First-principles data

r2SCAN on r2SCAN+rVV10 geometries predicts that a C atom (in a molecule with no bond to the surface; bonded to 2 H and 2 C; 0.4 Å above the adsorbate-free surface's top heavy atom; one of 3 alike) of intact adsorbed HexSH on amorphous SiO2 with a surface OH density of 4.1 nm⁻² (adsorbed at a surface density of 0.69 × 10¹⁴ per cm²) (remark: one small patch, and a learned potential made the glass; the surface is metastable, as it has a lower form) has a net Bader charge of the carbon atom in the ground state of 0.04 e, a Q_Bader of C (final state, incl. core-hole charge) of -1.09 e, an adsorbate's uptake of Bader electrons in response to core ionisation (overstates the charge transfer) of 0.06 and a range of initial-state C 1s core-level shifts among like atoms (max − min) of 0.23 eV.
RPBE//rev-vdW-DF2 predicts that SiCl2N(CH3)2 adsorbed on Si-terminated tetragonal WSi2(112) (remark: the same calculation in rev-vdW-DF2 missed its lab check) has an E_f vs. CH4(g), NH3(g), SiH4(g), HCl(g) and H2(g) of 0.12 eV.
r2SCAN-D4/SMD//B3LYP-D4 predicts that the breaking of the W-O bond in a cluster model of WO3, WO2(OH)-OWO2OH, on reaction with HF in the aqueous phase (3 additional explicit waters, etchant concentration 1 mol/L, via initial coordination of the entering group to the metal) (remark: this method missed its lab check; in ωB97M-V/SMD it lies below a neighboring minimum, so is no barrier from that side; includes the metal's uptake of water; the metal may hold too few waters; forms with a further bridge, which can be much lower, were left out) has a ΔG of TS1 for W-F bond formation at 25 °C with respect to the separate reactants of -22.5 kJ mol⁻¹.
LAK gives AuCu3-type YSn3 [Pm-3m] (r2SCAN structure) a product of bulk resistivity and electron mean free path, ρ₀λ, for constant mean free path of 8.95 ×10⁻¹⁶ Ω m².
r2SCAN with semicore states predicts that an In atom (bonded to 5 O at 2.08 to 2.25 Å) in amorphous In-Zn oxide (In:Zn = 2:1) (defect-free, quenched sample 2) (remark: such values missed their lab check, which had only other elements; a learned potential made the glass) has a C_Q (e²qQ/h) of ¹¹⁵In of 201 MHz.
LAK on r2SCAN geometries gives an O atom (bonded to 1 In and 2 Ga at 1.85 to 2.20 Å) in non-crystalline In–Ga–Zn oxide with [In]:[Ga]:[Zn] = 5:1:3 (quenched, defect-free, sample ID 2) (remark: such values missed their lab check; a learned potential made the glass) a ¹⁷O quadrupole coupling constant (C_Q) of 4.59 MHz.
r2SCAN on r2SCAN+rVV10 geometries predicts that an N atom (in C4H12NSi; bonded to 2 C and Si, and to Ir of the surface) of reacted SiMe3(NMe2) (split into C4H12NSi (on Ir and O) and CH3 (on O)) on Ir(111) with a quarter monolayer of O adsorbed at fcc hollows in a (2×2) pattern (adsorbed at a surface density of 0.98 × 10¹⁴ per cm²) (remark: other products may be lower) has a net Bader charge of the nitrogen atom in the ground state of -1.39 e, a Q_Bader of N (final state, incl. core-hole charge) of -1.27 e and an adsorbate's uptake of Bader electrons in response to core ionisation (overstates the charge transfer) of 0.42.
r2SCAN+rVV10 predicts that a slab model of the monoclinic Hf0.5Zr0.5O2 (010) surface (P21/c, free-standing, 8 cation layers) (alternating Hf and Zr planes, bare surfaces) (remark: not checked against measurements) has an effective coordination number CN_eff for cation plane 7, starting from the termination with the higher vacuum level of 6.5 and an effective coordination number CN_eff for cation plane 8, starting from the termination with the higher vacuum level of 5.3.
DFT (r2SCAN) gives an O atom (bonded to 1 In, 1 Ga and 2 Zn; 3.70 Å from the defect) at an O vacancy holding two H (charge +2; as one H on metal and a hydroxyl; the missing O was bonded to 1 In and 3 Zn; nearest metals Zn at 1.7 Å, Zn at 2.2 Å, Zn at 2.2 Å, In at 2.5 Å and Zn at 3.0 Å) in amorphous In-Ga-Zn oxide (In:Ga:Zn = 2:1:3) (remark: such values missed their lab check; a learned potential made the glass) a ¹⁷O quadrupole coupling constant (C_Q) of -3.15 MHz and an EFG asymmetry parameter η of 0.64.
DFT (PBEsol) predicts that interstitial Sn (Sn_i) diffusion in diamond cubic silicon (path: the lowest for long-range travel, charge +2) has a migration barrier of 1.05 eV.
PBE0-D3(BJ)//ωB97X-D3(BJ) predicts that the gas-phase ion-pair formation e⁻ + BCl2(NMe3) → BCl2⁻ + NMe3⁺ + e⁻ (remark: not checked against measurements) has a thermodynamic threshold energy at 0 K of 7.86 eV.
HSE06 (relaxed in HSE06) gives Cl_O in amorphous In-Ga-Zn-O (In:Ga:Zn = 1:3:2) (O site with Ga–O = 1.89 Å and Zn–O = 1.99, 1.99, 2.00 Å before defect formation) (remark: a learned potential made the glass; not checked against measurements; one site in one model; includes a lasting rearrangement of the glass) a ΔE for filling V_O with ½Cl2 (q = 0 → +1, EF = E_CBM, negative if favorable) of -1.79 eV and a ΔE for filling V_O with ½Cl2 (q = +2 → +1, EF = E_CBM, negative if favorable) of -1.43 eV.